Within r2SCAN+rVV10, polar orthorhombic (Pca21) ZrO2 ((001) film at -3% biaxial strain, uniform polarization reversal with the polar and spacer layers swapping roles) (remark: this method missed its lab check; real films switch at far lower fields) is found to have an ideal coercive field from the steepest point of the switching energy profile, forward of 12.6 MV/cm and an intrinsic coercive field from the maximum slope of the switching path, backward of 12.7 MV/cm.
HfO2:Al (Pca2₁, 6.25% cation-site substitution, 1.56% of O sites vacant for charge balance) ((111)-oriented film at +2% epitaxial strain, biaxial, one Hf30Al2O63 special quasirandom structure, uniform switching through the Pbcm phase, oxygen ions passing through the cation planes) was studied in r2SCAN+rVV10 (remark: this method missed its lab check; real films switch at far lower fields), where its ideal coercive field from the steepest point of the switching energy profile, forward equals 16.0 MV/cm and its intrinsic coercive field from the maximum slope of the switching path, backward equals 17.1 MV/cm.
Within GGA-PBEsol, zinc- and niobium-codoped wurtzite GaN, with 4.17% and 2.08% of cation sites occupied, respectively (fully relaxed, one Ga45Zn2NbN48 SQS, uniform switching through the layered hexagonal (P6_3/mmc) structure) (remark: the same calculation in r2SCAN+rVV10 missed its lab check; real films switch at far lower fields) is found to have an ideal coercive field from the steepest point of the switching energy profile, forward of 35.1 MV/cm and an intrinsic coercive field from the maximum slope of the switching path, backward of 35.1 MV/cm.
Within LDA, Hf0.5Zr0.5O2:Ca (Pca2₁, 3.12% cation-site substitution, 1.56% of O sites vacant for charge balance) ((111) film with εxx = εyy = +1% in the film plane, one Zr16Hf15CaO63 SQS supercell, all polar units switched together via the tetragonal phase) (remark: the same calculation in r2SCAN+rVV10 missed its lab check; real films switch at far lower fields) is found to have an ideal coercive field from the steepest point of the switching energy profile, forward of 9.3 MV/cm and an intrinsic coercive field from the maximum slope of the switching path, backward of 7.2 MV/cm.